First-principles data

With mBEEF, we obtain for Mg5Ni6Al (Immm) a near-Fermi-level density of states (DOS, window half-width ≈ 0.4 eV) of 0.504 states/eV per atom.

Calculations on Pt2Ni3TiAl6 (Amm2) with rMS-RPBEl (remark: doubtful: the average over energy may be far from the value at the Fermi level itself, and can even change the other way) yield a near-Fermi-level density of states (DOS, window half-width ≈ 0.4 eV) of 0.456 states/eV per atom.

With r²SCAN, we obtain for Ca2NiO4 (I4/mmm) (antiferromagnetic order between adjacent (101) planes) a near-Fermi-level density of states (DOS, window half-width ≈ 0.4 eV) of 0.692 states/eV per atom, a largest on-site spin moment of 0.178 Bohr magnetons and a total energy relative to the FM-initialised calculation of -59.86 meV per Ni atom.

With GGA-PBEsol, we obtain for IrNi12Ga3 (P4/mmm) a near-Fermi-level density of states (DOS, window half-width ≈ 0.4 eV) of 1.139 states/eV per atom, a spin polarization P close to the Fermi level of -14.29 % and a largest on-site spin moment of 0.513 Bohr magnetons.